First-principles data

Cs3BiSbBr9 in P3m1; r2SCAN (remark: doubtful: it includes the strain energy of another functional's geometry); ΔH_f: -1.51 eV/atom
tin monoxide (SnO) in Pmn2_1, 2D sheet, 2L; r2SCAN; calculated minimum direct band gap: 2.740 eV [lab value: bulk SnO (P4/nmm): smallest direct gap 2.5 eV]
cubic boron arsenide, neutral boron vacancy, 32 atoms/cell; PBE+D3(BJ) (remark: doubtful: the moment doesn't fit the electron count, so bands are partly filled on this k-mesh); cell spin magnetic moment: 1.667 μB; maximum site-projected spin moment: 0.118 μB
Y2ScGaN4(11-20) surface in R3m, 8.2 Å slab; r2SCAN; surface energy: 2.10 J/m2